Computed values

- Nb2TaZr in Fm-3m, no. 225: DFT-r2SCAN mean Bader atomic volume of zirconium 15.7 Å³, mean Bader atomic volume of tantalum 21.3 Å³, mean Bader atomic volume of niobium 19.6 Å³
- K2Ba3Cu2Sb2S10 in C2/m: r²SCAN+rVV10 electron effective mass 0.94 m₀
- UTe4Br5 in P-1, no. 2: r²SCAN+rVV10 maximum integrated spin magnetization within an atomic sphere 1.95 Bohr magnetons
- RbTlS in P3m1: r²SCAN+rVV10 occupied S 3p band center relative to the valence band maximum -1.38 eV
- WNbCu6Te8 in P-4m2, no. 115: r²SCAN+rVV10 Cu 3d electron count per atom (filled states) 9.7, centroid of the occupied Cu 3d PDOS (E_F = 0) -3.71 eV, Nb 4d electron count per atom (filled states) 4.4, centroid of the occupied Nb 4d PDOS (E_F = 0) -3.62 eV, W 5d electron count per atom (filled states) 5.2, centroid of the occupied W 5d PDOS (E_F = 0) -3.66 eV
- AlSb3Se6 in P21/m, no. 11: r²SCAN+rVV10 mean Bader atomic volume of aluminum 7.3 Å³, mean Bader atomic volume of antimony 23.5 Å³, mean Bader atomic volume of selenium 33.3 Å³
- PbHgSr in P63mc, no. 186: DFT-r2SCAN unscreened plasma frequency 1.78 eV, v_F,rms 5.21 ×10⁵ m/s, resistivity–mean free path product (ρλ) 90.2 ×10⁻¹⁶ Ω m², lowest free-carrier plasma energy 1.58 eV, ħω_p (max) 1.87 eV, ρλ along the most favorable axis 86.4 ×10⁻¹⁶ Ω m²
- Cr8Fe in I4/mmm: DFT-r2SCAN nearest-neighbour Cr–Cr distance 2.53 angstrom, nearest-neighbour bond length d(Cr–Fe) 2.53 angstrom
- V2Pd3S8 in Pbam, no. 55: DFT-r2SCAN electron effective mass 1.20 m₀
- KPt6AgB2 in P6/mmm: DFT-r2SCAN worst-axis ρ_0λ 14.2 ×10⁻¹⁶ Ω m²
- Al3Pt2Hf in Pmc21, no. 26: DFT-r2SCAN g(E_F) 0.39 per eV per atom
- RbCsSbF5 in Cmcm, no. 63: DFT-r2SCAN V_zz(Cs) -1.87 ×10²¹ V/m², η_Q(Cs) 0.53, modulus of the cesium nuclear quadrupole coupling e²Qq/h 0.155 MHz, Cs NQR frequency ν_NQR (highest line) 0.032 MHz, V_zz(Rb) 1.50 ×10²¹ V/m², η_Q(Rb) 0.31